DFT results

According to HSE06, the (100) face of Au3Mn (I4/mmm, no. 139) (8.0 Å film) has a calculated VBM–CBM gap of 0.00 eV.
At the WC level, AgCl (R3m, no. 160) shows a calculated VBM–CBM gap of 1.34 eV. As measured, AgCl (rock-salt, Fm-3m) has a band gap of 3.2 eV (300 K, indirect).